Simulation summary

α-cristobalite SiO2(101) with a single-silanol density of 4.9 nm⁻², reaction O-H* + GeCl4 + pyridine → O-GeCl3* + pyridine·HCl (first ligand exchange), 1.63 nm² cell by r2SCAN+rVV10 (remark: this method missed its lab check on barriers) => Ea (from the adsorbed state) 0.50 eV, transition-state energy relative to the separated reactants -0.90 eV, reverse activation barrier from an intermediate 0.88 eV, effective barrier with desorption included (largest climb from any state to a later one along the reaction path) 1.44 eV